{"compound": "one H2 molecule on free-standing graphene with a divacancy whose 4 rim atoms each carry one H", "method": "rev-vdW-DF2 on r2SCAN+rVV10 geometries", "remark": "r2SCAN+rVV10 missed its lab check on the few such cases measured; partly strain, at r2SCAN+rVV10's lattice constant", "permeation transition-state energy relative to the gas phase [eV]": 2.46, "ΔE‡ for passage through the sheet from the physisorption well [eV]": 2.52}
{"compound": "amorphous indium-gallium oxide (1:5 In:Ga)", "system": "O atom (bonded to 3 Ga; 3.39 Å from the defect) at interstitial H (charge -1; as a hydroxyl; nearest metals Ga at 2.5 Å, Ga at 2.5 Å, Ga at 2.6 Å, Ga at 2.6 Å and Ga at 3.0 Å)", "method": "DFT-r2SCAN", "remark": "not checked against measurements; a learned potential made the glass; metals trap two of the electrons, and in HSE06 such forms are almost never as stable as charge +1; without the cell's charged background, about 0.2 eV higher per unit of positive charge; with the core hole its sign may differ", "O 1s binding energy shift in the initial-state approximation, relative to the O mean in the pristine film [eV]": -0.18, "initial-state O 1s core-level binding energy shift relative to the same atom in the defect-free structure [eV]": 0.07}
{"compound": "gaseous InH3(py)", "system": "name: trihydrido(pyridine)indium", "method": "binary-encounter-Bethe (BEB) theory on G0W0 levels//ωB97X-D3(BJ)", "remark": "this method missed its lab check", "peak total electron-impact ionisation cross-section [Å²]": 18.7}
{"compound": "single Cu atom adsorbed on a pseudomorphic Ag bilayer on Pt(111)", "method": "r2SCAN+rVV10", "remark": "not checked against measurements; the slab's magnetism may be an artefact; the added element's arrangement is assumed", "adatom migration barrier for hopping in the most favourable direction [eV]": 0.056}
{"compound": "bare (110) face of InP", "system": "surface In atom (bonded to 3 P, and to In of the adsorbate; level with the adsorbate-free surface's top heavy atom) beside reacted InMe3 (split into C2H6In (on In and P) and CH3 (on P)), coverage 0.68 per nm²", "method": "r2SCAN ΔSCF on r2SCAN+rVV10 geometries", "remark": "its lab check passed, but had no case like this; its calibration, in a metal, may not carry over; other products may be lower", "In 3d5/2 core-level binding energy (CLBE, from the surface's pre-adsorption vacuum level, aligned to one measured peak) [eV]": 448.67}
{"compound": "short-circuited Pt/BaTiO₃/Pt heterostructure (tetragonal P4mm film, all layers (001)-oriented)", "system": "17 cation planes thick, ending in TiO2, fcc Pt strained to fit the film, abrupt single-domain model, with Al in place of all the outermost cations at its top interface, polarized toward the top interface, reached by spontaneous reversal from the opposite polarity, planes counted from the interface that the polarization points away from", "method": "r2SCAN+rVV10", "remark": "not checked against measurements", "electronic density of states D(EF) in cation layer 13 [per eV per cation]": 0.038, "electronic density of states D(EF) in cation layer 14 [per eV per cation]": 0.00092, "electronic density of states D(EF) in cation layer 15 [per eV per cation]": 0.088, "electronic density of states D(EF) in cation layer 16 [per eV per cation]": 0.013, "electronic density of states D(EF) in cation layer 17 [per eV per cation]": 0.0023}
{"compound": "amorphous gallium-zinc oxide (5:1 Ga:Zn)", "system": "O atom (bonded to 2 Ga and 1 Zn; 3.40 Å from the defect) at interstitial H (charge -1; as H on metal; nearest metals Ga at 1.5 Å, Zn at 2.2 Å, Ga at 2.7 Å, Ga at 3.0 Å and Ga at 3.3 Å)", "method": "DFT-r2SCAN", "remark": "such values missed their lab check; a learned potential made the glass; usually not the lowest form at this charge; includes a lasting rearrangement of the glass", "¹⁷O QCC (C_Q) [MHz]": 4.92, "asymmetry parameter of the nuclear quadrupole interaction": 0.52}
{"compound": "hexagonal gallium(III) nitride", "system": "substitutional Cd impurity at the Ga site adjacent to a Li interstitial defect, in its lowest form at each charge", "method": "DFT-HSE06", "remark": "not checked against measurements", "(0/+) level relative to the valence band maximum [eV]": 0.08, "pressure coefficient of ε(+1/0) − EV [meV/GPa]": -3, "pressure coefficient of EC − ε(+1/0) [meV/GPa]": 41}
{"compound": "6-layer stack of BN in Ab Bc Ca Ab Bc Ab stacking", "system": "sites lettered from the bottom, anions in capitals", "method": "r2SCAN+rVV10", "interlayer gap d between layers 1 and 2 from the bottom, measured between facing atomic planes [Å]": 3.277, "interlayer gap d between layers 2 and 3 from the bottom, measured between facing atomic planes [Å]": 3.263, "interlayer gap d between layers 3 and 4 from the bottom, measured between facing atomic planes [Å]": 3.261, "interlayer gap d between layers 4 and 5 from the bottom, measured between facing atomic planes [Å]": 3.263, "interlayer gap d between layers 5 and 6 from the bottom, measured between facing atomic planes [Å]": 3.277}
{"compound": "amorphous Ga-Zn oxide (Ga:Zn = 1:2)", "system": "O atom (bonded to 1 Ga and 2 Zn; 1.60 Å from the defect) at interstitial H (charge +1; as a hydroxyl; nearest metals Zn at 2.2 Å, Ga at 2.5 Å, Zn at 2.5 Å, Zn at 2.9 Å and Ga at 3.0 Å)", "method": "DFT-r2SCAN", "remark": "such values missed their lab check; a learned potential made the glass", "¹⁷O QCC (C_Q) [MHz]": 3.28, "asymmetry parameter of the nuclear quadrupole interaction": 0.87}
{"compound": "the second transition state in the aqueous oxidation of the Si-Si bond of Si(OH)3-Si(OH)3 (a cluster model of silicon) by HO2⁻", "system": "3 further explicit waters, etchant at 1 mol/L, multistep oxidation; at this point: Si-O forms, Si-Si breaks, O-O breaks and 2 H transfers", "method": "B3LYP-D4/C-PCM", "silicon–silicon separation along the bond to the leaving group [Å]": 2.441, "imag. freq. (abs. value) [cm⁻¹]": 382, "d(Si–O) of the forming bond [Å]": 2.363, "forming bond–leaving group bond angle [degrees]": 43}
{"compound": "indium gallium zinc oxide", "space_group": "R3m", "system": "substitutional Pb impurity at the Zn site, ordered model, charge +2", "method": "r2SCAN + T-matrix", "remark": "not checked against measurements; the defect's scattering is probably a little low; a charged defect's resonance can depend on the cell's size; the real, disordered material conducts heat much less well", "first (lowest) phonon-scattering resonance frequency, from phase shifts, whether sharp or broad [THz]": 2.1}
{"compound": "bare a-HfO₂", "system": "surface Hf atom (bonded to 6 O, and to O of the adsorbate; 2.0 Å below the adsorbate-free surface's top heavy atom) beside reacted acetylacetone (enol) (split into C5H7O2 (on Hf) and H (on O)), coverage 0.84 per nm²", "method": "r2SCAN on r2SCAN+rVV10 geometries", "remark": "one small patch, and a learned potential made the glass; other products may be lower", "ground-state Bader charge of Hf [e]": 2.62, "atoms-in-molecules (AIM) charge on Hf with the core vacancy present and its charge counted [e]": 2.76}
{"compound": "[Cr(CH₃N₅)₂(OH)₂(H₂O)₂]+ in aqueous media", "system": "octahedral, quartet, ligand bound by 2 ring N, protonated at ring N ×2; ligand, in any protonation state: 5-aminotetrazolate", "method": "ωB97M-V/SMD//B3LYP-D4 with no outer waters", "Cr charge in Knizia's intrinsic atomic orbital scheme [e]": 1.45, "mean intrinsic atomic orbital charge per 5-aminotetrazolate ligand [e]": 0.20, "⟨q_IAO⟩ of the H₂O ligands [e]": 0.14, "average IAO charge per hydroxide ligand [e]": -0.56, "maximum hydrogen IAO charge [e]": 0.438, "spin density condensed to the chromium atom": 2.91}
{"compound": "HfZrO4", "space_group": "Pc", "system": "Ta on Hf's site, polar orthorhombic phase, Hf and Zr in alternate (001) planes, charge -1, spin 1, about C1 symmetry, nucleus: O with 1 Hf at 2.02 Å, 1 Zr at 2.08 Å and 1 Ta at 2.17 Å, 2.17 Å from the atom with the most spin", "method": "DD-PBE0 on HSE06 geometries", "isotropic ¹⁷O HFCC [MHz]": 0.63, "anisotropic ¹⁷O hyperfine coupling constant b (A∥ = a + 2b) [MHz]": 1.37, "¹⁷O quadrupole coupling constant [MHz]": 1.81, "net unpaired spin inside the atomic Voronoi polyhedron [electrons]": 0.068}
{"compound": "N diffusion along the coincidence interface of Ir(111) with N-terminated WC-type TaN(0001)", "system": "matched at 16:13 surface cells, rotated by 13.9°, TaN strained by 2.7% and 2.7%", "method": "RPBE", "remark": "the same calculation in r2SCAN missed its lab check; an idealized interface; some host atoms leave their sites in the lowest form", "ΔE_seg (reference: most stable solute site in bulk Ir, negative = segregation favored) [eV]": -1.50}